DFT results

Crystal  Symmetry  System  Method  Remark  Result
Hf2Zr2SnS10  C2/m  two-dimensional (2D) nanosheet, 1-layer-thick film  rVV10  -  E_vac − E_VBM 6.64 eV
Sc3In5  Cmmm  neutral In vacancy (site 1 of 3), 32-atom cell, Sc-rich  rev-vdW-DF2  doubtful: it includes the strain energy of another functional's geometry  formation energy 0.31 eV
Ag3Cu  P4/nmm  -  r2SCAN+SOC  doubtful: it includes the strain energy of another functional's geometry  formation enthalpy 0.04 eV per atom
Ag3GaTe4  I-42m  neutral missing Te atom, supercell size: 32 atoms  hybrid DFT (HSE06)  -  average DOS within approximately ±0.4 eV of the Fermi level 0.487 states/eV per atom
Ir2ZnAl  P4/mmm  -  WC  -  average DOS within approximately ±0.4 eV of the Fermi level 0.358 states/eV per atom
Cd3Zn2Se2Te3  Imm2  -  optB88-vdW  doubtful: it includes the strain energy of another functional's geometry  formation enthalpy -0.50 eV per atom
Mo2GaC MAX phase  -  Na-on-Mo substitution, 1 of 16 replaced  DFT (r2SCAN)  -  average DOS within approximately ±0.4 eV of the Fermi level 0.517 states/eV per atom
ZrTi3CrC5  R3m  neutral missing Zr atom, supercell size: 40 atoms  HSEsol  -  average DOS within approximately ±0.4 eV of the Fermi level 0.268 states/eV per atom
LaPSe  Pnma  -  r2SCAN+rVV10  doubtful: the gap is so narrow that the bands may be crossed or inverted  computed band gap Eg 0.10 eV
Cs2AgAuTe2 (11-20) surface  P-6m2  4.7 Å thick layer  TASK  -  E_vac − E_VBM 3.64 eV
Zr3NbC4  Cmmm  -  optB88-vdW  -  average DOS within approximately ±0.4 eV of the Fermi level 0.253 states/eV per atom
RbKSe5 (010) surface  Cm  12.6 Å thick layer  HISS  doubtful: it includes the strain energy of another functional's geometry  E_surf 0.19 J/m²